First-principles data

## ferroelectric orthorhombic hafnium oxide, nearest-neighbor Zr_Hf–Si_Hf pair, charge -1, spin 1/2, about C1 symmetry, nucleus: Zr with 7 O at 2.06 to 2.26 Å, part of the defect, 3.26 Å from the atom with the most spin
DFT-HSE06 results
remark: the isotropic part is numerically unsure by about 3 MHz; the electron may be partly the host's own; the isotropic part lacks core polarization
zirconium-91 principal hyperfine coupling (smallest in magnitude): 1.75 MHz
zirconium-91 principal hyperfine coupling (intermediate in magnitude): 2.00 MHz
A(⁹¹Zr) principal value (largest in magnitude): 2.28 MHz

## m-zirconia, nearest-neighbor H_i–Cl_O pair, charge -1, spin 1/2, on the O site with 3 Zr at a mean 2.09 Å, about C1 symmetry, nucleus: Zr with 6 O at 2.12 to 2.30 Å and 1 Cl at 2.47 Å, with the most spin
DFT-HSE06 results
remark: hardly checked against measurements for such a metal; much of the isotropic part may be the PAW potential's error; the isotropic part is numerically unsure by about 3 MHz; the orbital term is left out, and may be large; the isotropic part lacks core polarization
zirconium-91 principal hyperfine coupling (smallest in magnitude): 56.2 MHz
zirconium-91 principal hyperfine coupling (intermediate in magnitude): 71.7 MHz
A(⁹¹Zr) principal value (largest in magnitude): 99.0 MHz